{"formula": "unsupported 4-cation-layer (011) slab cleaved from ferroelectric o-Hf0.5Zr0.5O2 (Pca21)", "case": "P ∥ c, alt. Hf/Zr planes, F⁻ ads. on (+) face, O swapped for F on (−) face, 1 each per 37 Å²", "xc": "r2SCAN+rVV10", "remark": "not checked against measurements", "effective coordination number in cation layer 1 (counted from the polarization's positive face)": 5.6, "effective coordination number in cation layer 2 (counted from the polarization's positive face)": 6.4, "effective coordination number in cation layer 3 (counted from the polarization's positive face)": 6.6, "effective coordination number in cation layer 4 (counted from the polarization's positive face)": 5.2}
{"formula": "a free-standing (001) film of 8 cation layers cut from antipolar orthorhombic (Pbca) HfO2", "case": "indexed on a 10.0 × 5.2 × 5.0 Å cell, bare", "xc": "r2SCAN+rVV10", "remark": "not checked against measurements", "effective coordination number in cation layer 1 (counted from the surface, mean of both faces)": 5.6, "effective coordination number in cation layer 2 (counted from the surface, mean of both faces)": 6.7, "effective coordination number in cation layer 3 (counted from the surface, mean of both faces)": 6.8, "effective coordination number in cation layer 4 (counted from the surface, mean of both faces)": 6.9}
{"formula": "a free-standing (10-10) film of 4 cation layers cut from wurtzite (P63mc) ZnO", "case": "bare", "xc": "r2SCAN+rVV10", "remark": "not checked against measurements", "effective coordination number in cation layer 1 (counted from the surface, mean of both faces)": 3.4, "effective coordination number in cation layer 2 (counted from the surface, mean of both faces)": 4.0}
{"formula": "β-Ga2O3 film (C2/m phase, (100) orientation, free-standing, 6 cation layers)", "case": "planes indexed in a 12.2 × 3.0 × 5.8 Å lattice, (2×1) surface mesh, loading of 4 H2O/35 Å² on each face", "xc": "r2SCAN+rVV10", "remark": "not checked against measurements", "effective coordination number in cation layer 1 (counted from the surface, mean of both faces)": 4.7, "effective coordination number in cation layer 2 (counted from the surface, mean of both faces)": 4.9, "effective coordination number in cation layer 3 (counted from the surface, mean of both faces)": 4.9}
{"formula": "unsupported 8-cation-layer slab model of the (0001) surface of α-Al2O3 (corundum, R-3c)", "case": "indices for (a, b, c) = (4.8, 4.8, 13.0) Å, substitutional NH on O sites, 1 per 20 Å² on each side", "xc": "r2SCAN+rVV10", "remark": "not checked against measurements", "effective coordination number in cation layer 1 (counted from the surface, mean of both faces)": 4.3, "effective coordination number in cation layer 2 (counted from the surface, mean of both faces)": 5.9, "effective coordination number in cation layer 3 (counted from the surface, mean of both faces)": 5.8, "effective coordination number in cation layer 4 (counted from the surface, mean of both faces)": 5.8}
{"formula": "free-standing wurtzite (P6_3mc) GaN(10-10) slab with 4 cation layers", "case": "nothing adsorbed on either face", "xc": "r2SCAN+rVV10", "remark": "not checked against measurements", "effective coordination number in cation layer 1 (counted from the surface, mean of both faces)": 3.4, "effective coordination number in cation layer 2 (counted from the surface, mean of both faces)": 4.0}
{"formula": "unsupported 2-cation-layer ZrO2 (111) slab cleaved from the centrosymmetric orthorhombic Pbcn phase", "case": "indices based on a 5.0 × 5.6 × 5.2 Å unit cell, bare surfaces", "xc": "r2SCAN+rVV10", "remark": "not checked against measurements; the Pbcn crystal isn't quite a minimum; it may have no barrier to the lower form; only metastable", "effective coordination number in cation layer 1 (counted from the surface, mean of both faces)": 4.8}
{"formula": "unsupported ultrathin film of rutile-phase TiO2 (P42/mnm) consisting of 6 cation planes parallel to (101)", "case": "2×1 lateral supercell (A = 50 Å²), top and bottom surfaces each carrying 1 H2O", "xc": "r2SCAN+rVV10", "remark": "not checked against measurements", "effective coordination number in cation layer 1 (counted from the surface, mean of both faces)": 4.5, "effective coordination number in cation layer 2 (counted from the surface, mean of both faces)": 5.7, "effective coordination number in cation layer 3 (counted from the surface, mean of both faces)": 5.9}
{"formula": "free-standing wurtzite (P6_3mc) AlN(10-10) slab with 6 cation layers", "case": "2×1 lateral supercell (A = 31 Å²), top and bottom surfaces each carrying 1 NH3", "xc": "r2SCAN+rVV10", "remark": "not checked against measurements", "effective coordination number in cation layer 1 (counted from the surface, mean of both faces)": 3.8, "effective coordination number in cation layer 2 (counted from the surface, mean of both faces)": 4.0, "effective coordination number in cation layer 3 (counted from the surface, mean of both faces)": 4.0}